Simulation summary

Q: What does r2SCAN+rVV10 give for K2Pd3Se4 (potassium palladium selenide) [No. 70]?
A: The incompressibility is 28 GPa.